Sn4C3Ge (R3m)
functional: r2SCAN+SOC
electronic density of states near the Fermi level (within about 0.4 eV): 0.128 states/eV per atom